First-principles data

Task: estimate the DFT-r2SCAN result for Al2 Ge2 O7 [C2/m].
Answer: Pugh ratio (K/G) 2.49, longitudinal sound velocity 8.06 km s⁻¹, shear-wave speed cs 4.12 km s⁻¹, Debye-averaged speed of sound 4.62 km s⁻¹, Debye temperature 624 K and minimum lattice thermal conductivity 1.9 W/(m·K)

Q: What does DFT-HSE06 give for Ag1 At1 Cd2 O6 [R3]?
A: The theoretical band gap with SOC is 0.00 eV.

Q: What does DFT-r2SCAN give for Al11 Ir1 Y1 [C2/m]?
A: The bulk modulus is 103 GPa.

Q: What does DFT-r2SCAN give for C1 Ga1 Ta2 [R-3m]?
A: The unscreened Drude plasma energy is 5.37 eV, the minimum unscreened plasma energy over polarizations is 5.18 eV, the lowest-energy plasmon is 19.71 eV, the solar absorptance of an opaque sample is 42 %, the visible light transmittance of a 10 nm film is 28 % and the width of the energy range where the principal components of Re ε differ in sign is 0.00 eV.

Task: estimate the r2SCAN+rVV10 result for Br2 Ge3 La3 [C2/m].
Answer: mean atoms-in-molecules (AIM) basin volume for La 23.4 Å³, mean atoms-in-molecules (AIM) basin volume for Ge 27.5 Å³ and mean atoms-in-molecules (AIM) basin volume for Br 32.6 Å³

Task: estimate the DFT-r2SCAN result for Au2ZrSn [P4/mmm].
Answer: resistivity–mean free path product along the worst axis 14.7 ×10⁻¹⁶ Ω m²

Q: What does r2SCAN+U+rVV10 give for Cl9 Cs3 Mn2 Pb1 [P-3m1]?
A: The largest sphere-integrated spin magnetic moment is 4.46 Bohr magnetons.

Task: estimate the r2SCAN+rVV10 shifted to the HSE06 gap result for C4H10Cl2S2Zn [P21/c].
Answer: long-wavelength limit of the optical refractive index n∞ 1.72, electronic dielectric constant 2.96, RI at 589 nm 1.74, optical birefringence (λ → ∞) 0.064, 589 nm birefringence 0.067 and Abbe's number 44

Q: What does DFT-r2SCAN give for Ba3AuSn3 [C2/m]?
A: The density of electronic states at εF is 0.40 per eV per atom.

Task: estimate the DFT-r2SCAN result for O7 Os1 Y3 [C2221].
Answer: average volume per atom 13.0 A^3/atom

Q: What does DFT-r2SCAN give for Au1 Ca1 Ga1 Mg1 [Amm2]?
A: The average net Bader charge per Ca atom is 1.36 e, the average net Bader charge per Mg atom is 1.38 e, the average net Bader charge per Au atom is -2.23 e and the average net Bader charge per Ga atom is -0.52 e.

Q: What does r2SCAN+rVV10 shifted to the HSE06 gap give for Ga2 S1 Te3 Zn1 [P1]?
A: The RI at 589 nm (vibration direction 53° from b) is 3.11, the RI at 589 nm (vibration direction 43° from b) is 3.33 and the refractive index at 589 nm at 44° to the c axis is 3.43.